First-principles data

According to PBEsol, HfMoN₂ (#156) ((0001)-plane biaxial strain: -1.6%) has a strain normal to the (0001) plane of 0.856 %.

According to LDA, MoCu₅ (#167) ((0001)-plane biaxial strain: -1.5%) has a strain normal to the (0001) plane of 1.328 %.

At the PBE level, ordered In₀.₈Ga₀.₂Bi (#160) ((0001)-plane biaxial strain: +1.5%) shows a strain normal to the (0001) plane of -1.099 %.

At the PBE level, NaLiTaNbO₆ (#146) ((0001)-plane biaxial strain: +1.2%) shows a strain normal to the (0001) plane of -0.648 %.

According to PBE, Mn₃Fe₃Sn₂ (#187) ((0001)-plane biaxial strain: -3%) has a strain normal to the (0001) plane of 1.849 %.

At the PBEsol level, CoMnO3 (R-3) (+0.8% biaxial strain in the (0001) plane) (remark: not the ground state) shows a strain normal to the (0001) plane of -0.796 %.

At the r²SCAN level, CaGa₂ (#194) ((0001)-plane biaxial strain: +1%) shows a strain normal to the (0001) plane of -0.754 %.

According to LDA, ordered Na₀.₇₅Li₀.₂₅S (#164) ((0001)-plane biaxial strain: +1.2%) has a strain normal to the (0001) plane of -0.410 %.

According to PBE, MgFeO₃ (#148) ((0001)-plane biaxial strain: +1%) has a strain normal to the (0001) plane of -0.776 %.

At the PBEsol level, InAlO₃ (#194) ((0001)-plane biaxial strain: -2%) shows a strain normal to the (0001) plane of 1.714 %.

According to PBEsol, CuAlAsCl (R3m) (-1.2% biaxial strain in the (0001) plane) has a strain normal to the (0001) plane of 0.827 %.

According to PBE, ZrN (#194) ((0001)-plane biaxial strain: -1%) has a strain normal to the (0001) plane of 0.477 %.

At the rev-vdW-DF2 level, CdGe2SiTe5 (P3m1) (-2.4% biaxial strain in the (0001) plane) shows a strain normal to the (0001) plane of 4.167 %.

At the PBEsol level, Cs₂Tl₂I₃Cl₃ (#160) ((0001)-plane biaxial strain: -0.5%) shows a strain normal to the (0001) plane of 0.619 %.

According to PBE+D3(BJ), InVTe₃ (#156) ((0001)-plane biaxial strain: +2%) has a strain normal to the (0001) plane of -1.341 %.

At the PBE level, PtNi₃Ga₄ (#146) ((0001)-plane biaxial strain: +0.5%) shows a strain normal to the (0001) plane of -0.512 %.

According to rev-vdW-DF2, GeSb₂S₂Te₂ (#160) ((0001)-plane biaxial strain: +3%) has a strain normal to the (0001) plane of -3.271 %.

At the PBEsol level, Mg₂InGa₃O₈ (#166) ((0001)-plane biaxial strain: +1.6%) shows a strain normal to the (0001) plane of -1.008 %.

According to PBEsol, MgZnSn₂O₆ (#146) ((0001)-plane biaxial strain: +1.2%) has a strain normal to the (0001) plane of -0.972 %.

According to PBE, TaNb3C2N2 (R-3m) (+1.6% biaxial strain in the (0001) plane) has a strain normal to the (0001) plane of -1.372 %.

According to PBE, KLiTa2O6 (R3) (-1.2% biaxial strain in the (0001) plane) has a strain normal to the (0001) plane of 0.273 %.

According to PBEsol, CaZnO₂ (#156) ((0001)-plane biaxial strain: +1%) has a strain normal to the (0001) plane of -0.755 %.

According to PBEsol, PbSnSSe (#160) ((0001)-plane biaxial strain: +1.6%) has a strain normal to the (0001) plane of -1.749 %.

According to rev-vdW-DF2, Ge₂As₂Te₅ (#164) ((0001)-plane biaxial strain: -2%) has a strain normal to the (0001) plane of 2.379 %.